According to DFT-r2SCAN, an O atom (bonded to 2 Ga and 1 Zn; to 1 In, 2 Ga and 1 Zn without the defect; 3.11 Å from the defect) at an O vacancy with one H 4.2 Å away (charge -1; as H on metal; the missing O was bonded to 2 In and 1 Zn; the metals nearest to the vacant site are In at 1.6 Å, In at 1.8 Å, Zn at 2.2 Å, Zn at 2.6 Å and In at 3.4 Å) in amorphous InGaZnO4 of low density (5.24 g/cm³) (remark: not checked against measurements; a learned potential made the glass; metals trap two of the electrons, and in HSE06 such forms are almost never as stable as charge +1; without the cell's charged background, about 0.2 eV higher per unit of positive charge; with the core hole its sign may differ) has an initial-state O 1s binding-energy shift (relative to its element's mean in the defect-free film) of -0.06 eV and an initial-state O 1s binding-energy shift (relative to the same atom without the defect) of 0.14 eV.
According to DFT-r2SCAN, an O atom (bonded to 1 In and 3 Zn; 2.93 Å from the defect) at interstitial H (charge -1; as H on metal; nearest metals Zn at 1.8 Å, In at 1.9 Å, In at 2.3 Å, Zn at 2.8 Å and Zn at 3.2 Å) in amorphous In-Zn mixed oxide with a molar In-to-Zn ratio of 1:2 (remark: not checked against measurements; a learned potential made the glass; usually not the lowest form at this charge; includes a lasting rearrangement of the glass; without the cell's charged background, about 0.2 eV higher per unit of positive charge; with the core hole its sign may differ) has an initial-state O 1s binding-energy shift (relative to its element's mean in the defect-free film) of 0.07 eV and an initial-state O 1s binding-energy shift (relative to the same atom without the defect) of 0.24 eV.
According to DFT-r2SCAN, an O atom (bonded to 4 In; 3.75 Å from the defect) at interstitial H (charge +1; as a hydroxyl; nearest metals In at 2.5 Å, In at 2.6 Å, In at 2.7 Å, In at 2.8 Å and In at 2.9 Å) in In2O3 (amorphous) (remark: not checked against measurements; a learned potential made the glass; without the cell's charged background, about 0.2 eV higher per unit of positive charge; with the core hole its sign may differ) has an initial-state O 1s binding-energy shift (relative to its element's mean in the defect-free film) of 0.06 eV and an initial-state O 1s binding-energy shift (relative to the same atom without the defect) of 0.15 eV.
According to DFT-r2SCAN, an O atom (neighbours Ga at 1.88 Å (which has 4 O), In at 2.08 Å (5 O), Zn at 2.16 Å (4 O), In at 2.28 Å (6 O); 2.06 Å from the defect) at an O vacancy (charge +2; the missing O was bonded to 1 In, 1 Ga and 1 Zn; nearest metals Zn at 1.8 Å, Ga at 2.0 Å, In at 2.6 Å, In at 3.3 Å and In at 3.4 Å) in amorphous phase of In-Ga-Zn-O with 3:1:2 cation stoichiometry (remark: not checked against measurements; a learned potential made the glass; the structure isn't a minimum in HSE06; without the cell's charged background, about 0.2 eV higher per unit of positive charge; with the core hole its sign may differ) has an initial-state O 1s binding-energy shift (relative to its element's mean in the defect-free film) of 0.49 eV and an initial-state O 1s binding-energy shift (relative to the same atom without the defect) of 0.67 eV.
At the DFT-r2SCAN level, an O atom (bonded to 2 In and 1 Ga; 2.15 Å from the defect) at interstitial H (charge +1; as a hydroxyl; nearest metals Ga at 2.4 Å, Zn at 2.4 Å, Ga at 2.9 Å, Zn at 3.0 Å and In at 3.3 Å) in amorphous In-Ga-Zn oxide (In:Ga:Zn = 2:1:2) (remark: not checked against measurements; a learned potential made the glass; without the cell's charged background, about 0.2 eV higher per unit of positive charge; with the core hole its sign may differ) shows an initial-state O 1s binding-energy shift (relative to its element's mean in the defect-free film) of 0.64 eV and an initial-state O 1s binding-energy shift (relative to the same atom without the defect) of 0.23 eV.
At the DFT-r2SCAN level, an O atom (bonded to 2 Ga and 1 Zn; 2.78 Å from the defect) at an O vacancy with one H 3.9 Å away (charge -1; as H on metal; the missing O was bonded to 2 Ga and 2 Zn; the metals nearest to the vacant site are Ga at 1.4 Å, Ga at 1.7 Å, Ga at 2.1 Å, Ga at 3.0 Å and Ga at 3.6 Å) in amorphous Ga-Zn mixed oxide with a molar Ga-to-Zn ratio of 5:1 (remark: not checked against measurements; a learned potential made the glass; metals trap two of the electrons; without the cell's charged background, about 0.2 eV higher per unit of positive charge; with the core hole its sign may differ) shows an initial-state O 1s binding-energy shift (relative to its element's mean in the defect-free film) of -0.69 eV and an initial-state O 1s binding-energy shift (relative to the same atom without the defect) of 0.20 eV.
According to DFT-r2SCAN, an O atom (bonded to 1 In, 1 Ga and 1 Zn; to 2 In, 1 Ga and 1 Zn without the defect; 2.61 Å from the defect) at interstitial H (charge -1; as a hydroxyl; nearest metals Zn at 2.4 Å, In at 2.5 Å, In at 2.5 Å, Ga at 2.7 Å and Ga at 2.7 Å) in amorphous In-Ga-Zn oxide (In:Ga:Zn = 2:3:1) (remark: not checked against measurements; a learned potential made the glass; metals trap two of the electrons, and in HSE06 such forms are almost never as stable as charge +1; without the cell's charged background, about 0.2 eV higher per unit of positive charge; with the core hole its sign may differ) has an initial-state O 1s binding-energy shift (relative to its element's mean in the defect-free film) of -0.01 eV and an initial-state O 1s binding-energy shift (relative to the same atom without the defect) of -0.49 eV.
According to DFT-r2SCAN, an O atom (bonded to 2 In and 2 Zn; 3.48 Å from the defect) at an O vacancy (charge +2; the missing O was bonded to 1 In and 2 Zn; nearest metals Zn at 2.2 Å, In at 2.2 Å, Zn at 2.2 Å, Zn at 2.5 Å and Zn at 2.8 Å) in amorphous In-Zn mixed oxide with a molar In-to-Zn ratio of 1:3 (remark: not checked against measurements; a learned potential made the glass; without the cell's charged background, about 0.2 eV higher per unit of positive charge; with the core hole its sign may differ) has an initial-state O 1s binding-energy shift (relative to its element's mean in the defect-free film) of 0.15 eV and an initial-state O 1s binding-energy shift (relative to the same atom without the defect) of -0.08 eV.
At the DFT-r2SCAN level, an O atom (bonded to 2 Ga and 1 Zn; 2.80 Å from the defect) at interstitial H (charge -1; as H on metal; nearest metals Zn at 1.6 Å, Zn at 1.6 Å, Ga at 2.7 Å, Ga at 3.0 Å and Ga at 3.4 Å) in amorphous Ga-Zn oxide (Ga:Zn = 1:1) (remark: not checked against measurements; a learned potential made the glass; usually not the lowest form at this charge; includes a lasting rearrangement of the glass; without the cell's charged background, about 0.2 eV higher per unit of positive charge; with the core hole its sign may differ) shows an initial-state O 1s binding-energy shift (relative to its element's mean in the defect-free film) of 0.25 eV and an initial-state O 1s binding-energy shift (relative to the same atom without the defect) of -0.23 eV.
At the DFT-r2SCAN level, an O atom (neighbours Ga at 1.87 Å (which has 4 O), Ga at 1.90 Å (4 O), Ga at 2.03 Å (4 O); 2.38 Å from the defect) at an O vacancy (charge 0; the missing O was bonded to 1 In and 2 Ga; nearest metals Ga at 1.4 Å, In at 1.7 Å, Ga at 2.6 Å, Ga at 3.5 Å and Ga at 3.5 Å) in amorphous In-Ga oxide (In:Ga = 1:5) (remark: not checked against measurements; a learned potential made the glass; includes a lasting rearrangement of the glass; with the core hole its sign may differ) shows an initial-state O 1s binding-energy shift (relative to its element's mean in the defect-free film) of 0.14 eV and an initial-state O 1s binding-energy shift (relative to the same atom without the defect) of 1.16 eV.
At the DFT-r2SCAN level, an O atom (bonded to 4 In; 3.26 Å from the defect) at interstitial H (charge +1; as a hydroxyl; nearest metals In at 2.5 Å, In at 2.6 Å, In at 2.6 Å, In at 2.8 Å and In at 3.1 Å) in amorphous phase of In-Ga-Zn-O with 10:1:1 cation stoichiometry (remark: not checked against measurements; a learned potential made the glass; includes a lasting rearrangement of the glass; without the cell's charged background, about 0.2 eV higher per unit of positive charge; with the core hole its sign may differ) shows an initial-state O 1s binding-energy shift (relative to its element's mean in the defect-free film) of -0.29 eV and an initial-state O 1s binding-energy shift (relative to the same atom without the defect) of 0.13 eV.
At the DFT-r2SCAN level, an O atom (bonded to 4 Zn; 3.28 Å from the defect) at an O vacancy (charge 0; the missing O was bonded to 2 Ga and 1 Zn; nearest metals Ga at 1.5 Å, Ga at 1.5 Å, Zn at 2.1 Å, Zn at 3.0 Å and Zn at 3.4 Å) in amorphous Ga-Zn mixed oxide with a molar Ga-to-Zn ratio of 1:5 (remark: not checked against measurements; a learned potential made the glass; with the core hole its sign may differ) shows an initial-state O 1s binding-energy shift (relative to its element's mean in the defect-free film) of 0.43 eV and an initial-state O 1s binding-energy shift (relative to the same atom without the defect) of 0.14 eV.
At the DFT-r2SCAN level, an O atom (bonded to 3 In and 1 Ga; 3.43 Å from the defect) at interstitial H (charge -1; as a hydroxyl; nearest metals Ga at 2.3 Å, In at 2.7 Å, In at 2.8 Å, In at 2.9 Å and In at 3.1 Å) in amorphous In-Ga mixed oxide with a molar In-to-Ga ratio of 3:1 (remark: not checked against measurements; a learned potential made the glass; metals trap two of the electrons, and in HSE06 such forms are almost never as stable as charge +1; includes a lasting rearrangement of the glass; without the cell's charged background, about 0.2 eV higher per unit of positive charge; with the core hole its sign may differ) shows an initial-state O 1s binding-energy shift (relative to its element's mean in the defect-free film) of 0.33 eV and an initial-state O 1s binding-energy shift (relative to the same atom without the defect) of -0.03 eV.
At the DFT-r2SCAN level, an O atom (bonded to 2 In and 2 Zn; 3.15 Å from the defect) at an O vacancy (charge 0; the missing O was bonded to 4 Zn; nearest metals Zn at 1.6 Å, Zn at 1.8 Å, Zn at 1.8 Å, Zn at 2.2 Å and Zn at 2.7 Å) in amorphous In-Zn mixed oxide with a molar In-to-Zn ratio of 1:5 (remark: not checked against measurements; a learned potential made the glass; it may ionize in a larger cell; with the core hole its sign may differ) shows an initial-state O 1s binding-energy shift (relative to its element's mean in the defect-free film) of 0.19 eV and an initial-state O 1s binding-energy shift (relative to the same atom without the defect) of -0.09 eV.
At the DFT-r2SCAN level, an O atom (bonded to 3 In and 1 Zn; 3.35 Å from the defect) at interstitial H (charge -1; as H on metal; nearest metals Zn at 1.6 Å, In at 1.9 Å, In at 2.8 Å, Ga at 3.1 Å and In at 3.4 Å) in amorphous phase of In-Ga-Zn-O with 3:2:1 cation stoichiometry (remark: not checked against measurements; a learned potential made the glass; usually not the lowest form at this charge; includes a lasting rearrangement of the glass; without the cell's charged background, about 0.2 eV higher per unit of positive charge; with the core hole its sign may differ) shows an initial-state O 1s binding-energy shift (relative to its element's mean in the defect-free film) of -0.29 eV and an initial-state O 1s binding-energy shift (relative to the same atom without the defect) of -0.07 eV.
According to DFT-r2SCAN, an O atom (bonded to 1 In, 1 Ga and 1 Zn; 2.85 Å from the defect) at an O vacancy with one H 2.7 Å away (charge -1; as H on metal; the missing O was bonded to 2 In and 2 Zn; the metals nearest to the vacant site are In at 1.7 Å, Zn at 1.9 Å, In at 2.0 Å, Zn at 2.7 Å and Ga at 3.6 Å) in amorphous phase of In-Ga-Zn-O with 5:1:6 cation stoichiometry (remark: not checked against measurements; a learned potential made the glass; it may ionize in a larger cell; metals trap two of the electrons, and in HSE06 such forms are almost never as stable as charge +1; without the cell's charged background, about 0.2 eV higher per unit of positive charge; with the core hole its sign may differ) has an initial-state O 1s binding-energy shift (relative to its element's mean in the defect-free film) of 0.25 eV and an initial-state O 1s binding-energy shift (relative to the same atom without the defect) of -0.03 eV.